DFT results

KCrO2 (potassium chromite) in No. 194 by PBEsol+DMFT (remark: not the ground state) -> long-time d-shell moment in the paramagnet (maximum over sites) 2.942 μB, max. instantaneous d moment 3.077 μB
Fe5S4 in I4/m by PBEsol+DMFT -> long-time d-shell moment in the paramagnet (maximum over sites) 0.726 μB, max. instantaneous d moment 1.859 μB, mass enhancement factor 1.952